A Zn atom (bonded to 4 O; 3.87 Å from the defect) at interstitial H (charge -1; as a hydroxyl; nearest metals Zn at 2.4 Å, In at 2.6 Å, In at 3.0 Å, Ga at 3.2 Å and Ga at 3.2 Å) in InGaZnO₄ in a low-density amorphous state at 5.24 g/cm³ was studied in r²SCAN (remark: such values missed their lab check; a learned potential made the glass; metals trap two of the electrons, and in HSE06 such forms are almost never as stable as charge +1; includes a lasting rearrangement of the glass; the sign means little, as η is near 1), where its ⁶⁷Zn C_Q equals 25.1 MHz and its η (EFG) equals 0.92.